Simulation summary

With PBEsol ΔSCF on r2SCAN geometries, we obtain for a substitutional As impurity at the Si site in β-Si3N4 (charge -1, atom: N with 2 Si at 1.62 Å, 1.8 Å from the defect) (remark: such values missed their lab check) a N 1s binding energy shift with respect to the corresponding site in the pristine bulk of -2.93 eV and a N 1s core-level binding energy shift relative to the average over N sites in the perfect crystal of -3.22 eV.
With LAK with a full core hole on r2SCAN geometries, we obtain for an O atom (neighbours In at 2.06 Å (which has 5 O), In at 2.13 Å (5 O), In at 2.21 Å (5 O), In at 2.45 Å (5 O); 2.4 Å from the defect) at an O vacancy (charge +2; the missing O was bonded to 2 In and 2 Ga; nearest metals Ga at 2.2 Å, In at 2.3 Å, In at 2.5 Å, Ga at 2.8 Å and Zn at 3.3 Å) in amorphous In-Ga-Zn-O (In:Ga:Zn = 4:1:1) (broadened by 1 eV, energy scale aligned to the experimental peak of ZnO) (remark: not checked against measurements; a learned potential made the glass; includes a lasting rearrangement of the glass) a cross section at the 1st of 4 maxima in the O K-edge NEXAFS spectrum of 1.14 Mb, a maximum cross-section σ_max of O K-edge absorption peak 2 of 4 of 0.68 Mb, an O K-edge XANES peak cross-section (peak 3 of 4) of 0.44 Mb and an absolute height of the 4th of 4 oxygen K-edge XAS peaks of 0.44 Mb.
With ωB97X-D3(BJ), we obtain for gaseous CFI (name: fluoroiodomethylene) a harmonic vibrational frequency of mode 1 of 3 (ascending order) of 307 1/cm, a harmonic vibrational frequency of mode 2 of 3 (ascending order) of 615 1/cm and a harmonic vibrational frequency of mode 3 of 3 (ascending order) of 1217 1/cm.
Calculations on an O atom (bonded to 4 In; 3.61 Å from the defect) at an O vacancy (charge +2; the missing O was bonded to 4 In; nearest metals In at 2.2 Å, In at 2.3 Å, In at 2.3 Å, In at 2.7 Å and In at 3.6 Å) in amorphous In2O3 with DFT (r2SCAN) (remark: not checked against measurements; a learned potential made the glass; includes a lasting rearrangement of the glass; without the cell's charged background, about 0.2 eV higher per unit of positive charge; with the core hole its sign may differ) yield an initial-state ΔBE(O 1s) vs. the O mean in the defect-free film of 0.59 eV and an initial-state contribution to the O 1s binding energy shift, referenced to the same atom with no defect present of -0.07 eV.
With binary-encounter-Bethe (BEB) theory on Hartree-Fock orbitals with an ωB97M-V threshold, we obtain for gaseous EtNH2 (name: ethylamine) (remark: not checked against measurements) a σ_ion (total, electron impact, 10 eV) of 0.0605 Å², a σ_ion (total, electron impact, 12 eV) of 0.311 Å², a σ_ion (total, electron impact, 15 eV) of 0.861 Å², a σ_ion (total, electron impact, 20 eV) of 2.54 Å², a σ_ion (total, electron impact, 30 eV) of 5.21 Å² and a σ_ion (total, electron impact, 50 eV) of 7.56 Å².
Calculations on the gas-phase dissociation BH3(NCMe) → BH2(NCMe) + H (NCMe: acetonitrile) with CCSD(T)//ωB97X-D3(BJ) (remark: not checked against measurements) yield a BDE(0 K) of 3.27 eV.
Calculations on an ordered monolayer of the carboxylic acid C13H10O2 (R-COOH → RCOO* + H*, R = biphenyl-4-yl, H* on a surface anion) on bare monoclinic WO3(001) substrate (Γ = 1.84 molecules nm⁻², 1/cell) with optB88-vdW on rev-vdW-DF2 geometries (remark: not checked against measurements; protons moved, so the layer isn't quite the equation's product) yield a ΔE_rxn per molecule (vs uncoated surface + gas, negative if favourable) of -2.01 eV.
With ωB97X-D3(BJ), we obtain for gaseous AlH(iBu) (name: hydrido(isobutyl)aluminium) a r(Al-H) (center to ligand) of 1.610 angstrom, a r(Al-C) (center to ligand) of 1.972 angstrom and a C–Al–H valence angle of 115 °.
With ωB97X-D3(BJ), we obtain for the metathesis reaction BBr3 + AlH3 → BHBr2 + AlH2Br in the gas phase a d(B–H) of the new bond in the first product of 1.19 angstrom, a Mayer bond order between the newly bonded B and H atoms in the first product of 0.99, a Hirshfeld charge q(B) in the first product of 0.12 e, a r_Al–Br (new bond in product 2) of 2.25 angstrom, a MBO of the newly formed Al–Br bond in product 2 of 1.18 and a partial atomic charge of aluminum in the second product (Hirshfeld method) of 0.49 e.
With r2SCAN+rVV10, we obtain for MoCl5 on dehydrated amorphous SiO2 with strained, exposed Si and 1.4 free OH/nm² (coverage 0.69 per nm², reacted: split into MoCl4 (on O) and Cl (on Si), 1 Mo-Cl bond opened) (remark: this method missed its lab check; one small patch, and a learned potential made the glass; the surface is metastable, as it has a lower form; other products may be lower) a ΔE_ads, reactive, from the gas phase (exothermic < 0) of -3.15 eV.
With B3LYP-D4/C-PCM, we obtain for the third transition state in the aqueous cleavage of the Hf-N bond of Hf(NH2)3-NHHf(NH2)3 (a cluster model of a nitrogen-rich nitride of Hf) by HF2⁻ (3 further explicit waters, etchant at 1 mol/L, a path on which the metal first binds the new group; at this point: H transfer) a length of the Hf–N bond to the leaving group of 2.445 angstrom and an unsigned wavenumber of the imaginary mode of 852 1/cm.
With PBE0-D3(BJ)/SMD//B3LYP-D4 with no outer waters, we obtain for the aqueous complexation reaction [Ru(H2O)6]3+ + C5H5N = [Ru(C5H5N)(H2O)5]3+ + H2O (ligand, in any protonation state: pyridine) (remark: the same calculation in ωB97M-V/SMD missed its lab check; the method's mean absolute error on like measurements is 8.8 log units) a log stability constant (log₁₀ K) at 25 °C of 10.8.
With ωB97M-V//ωB97X-D3(BJ), we obtain for the gas-phase ion-pair formation e⁻ + InH2(NMe2) → InH2⁺ + NMe2⁻ + e⁻ (remark: not checked against measurements) a reaction threshold energy from thermochemistry at 0 K of 8.89 eV.
With r2SCAN-D4//ωB97X-D3(BJ), we obtain for the gas-phase reaction between MoO2Cl2 and SiH2 yielding the insertion product MoO2(SiH2Cl)Cl (remark: the same calculation in ωB97M-V missed its lab check on transition metals' reaction enthalpies; a species has a lower, rearranged form) a 298 K reaction enthalpy of -211.9 kJ/mol.
Calculations on wurtzite Al0.75Sc0.25N with Ca on 8.33% of the cation sites and Ti on 8.33% of the cation sites (stress-free, one quasi-random Al28Sc12Ti4Ca4N48 cell) with r2SCAN+rVV10 yield an average Born effective charge of Ca perpendicular to the c axis of 2.18 e, an average cc component of the Born effective charge tensor of Ca of 2.24 e, an average Born effective charge of N perpendicular to the c axis of -2.79 e and an average cc component of the Born effective charge tensor of N of -2.96 e.
With DFT (r2SCAN), we obtain for an O vacancy occupied by two H in amorphous In-Ga oxide with In:Ga = 1:5 (averaged across sites) (remark: a learned potential made the glass; not checked against measurements) a reaction energy (eV/H) for vacancy filling from gaseous H2, empty q = 0, filled q = 0, Fermi level pinned at the CBM, negative = favorable of 0.03 eV and a reaction energy (eV/H) for vacancy filling from gaseous H2, empty q = +2, filled q = 0, Fermi level pinned at the CBM, negative = favorable of -0.07 eV.